| Crystal | Space group | Method | Lowest zone-center optical phonon frequency (negative if imaginary) [cm⁻¹] |
|---|---|---|---|
| RuTaZr | No. 107 | MACE-MPA-0 (machine-learned potential) | 136.6 |
| CaAg2Ga | R-3m | DFT-PBEsol | 32.23 |
| Al<sub>2</sub>In<sub>3</sub>P<sub>2</sub>As<sub>3</sub> | No. 44 | DFT-PBEsol | 44.31 |
| CdCaBaPAs | No. 36 | PET-OMAD-S (machine-learned potential) | 59.19 |